Calculated properties

Formula; Space group; System; Functional; Remark; Result
WTaGeSi₃; #8; -; WC; -; average DOS within approximately ±0.2 eV of the Fermi level 0.238 states/eV per atom
Li₂RhPtGa₄; #166; -; r2SCAN; -; average DOS within approximately ±0.2 eV of the Fermi level 0.318 states/eV per atom
LaTiO₂Se; #123; on the lattice of LaTiO2S; LDA; -; average DOS within approximately ±0.2 eV of the Fermi level 0.373 states/eV per atom
B2 TiCu; -; started as P4/mmm; BLYP; -; "average DOS within approximately ±0.2 eV of the Fermi level 1.882 states/eV per atom; mean Fermi speed 1.958 10⁵ m/s"
ZrHf₃Si₄; #25; at 12 GPa; vdW-DF2; -; average DOS within approximately ±0.2 eV of the Fermi level 0.387 states/eV per atom
FeOsBi₂I₂; #10; +3% biaxial strain in the (100) plane; PBE; -; "average DOS within approximately ±0.2 eV of the Fermi level 0.762 states/eV per atom; spin polarization ratio near the Fermi energy -15.07 %; maximum site-projected spin moment 1.978 μB"
WMoN₂; #156; -; r2SCAN; -; average DOS within approximately ±0.2 eV of the Fermi level 0.644 states/eV per atom
HfTiGe₂Si₂; #5; +0.8% uniaxial strain along [001]; r2SCAN; -; "average DOS within approximately ±0.2 eV of the Fermi level 0.324 states/eV per atom; strain energy 0.900 meV/atom; σ (uniaxial, tension positive) 2.357 GPa"
β-elemental tin; -; -; LDA; -; "average DOS within approximately ±0.2 eV of the Fermi level 0.471 states/eV per atom; mean Fermi speed 12.84 10⁵ m/s"
ZrWC₂; #187; -; PBE; -; "average DOS within approximately ±0.2 eV of the Fermi level 0.634 states/eV per atom; mean Fermi speed 3.078 10⁵ m/s"
Ta₅C₃Si₂; #12; at 3 GPa; LDA; -; average DOS within approximately ±0.2 eV of the Fermi level 0.385 states/eV per atom
Pd₂Cu₃; #123; -; SCAN; doubtful; average DOS within approximately ±0.2 eV of the Fermi level 0.359 states/eV per atom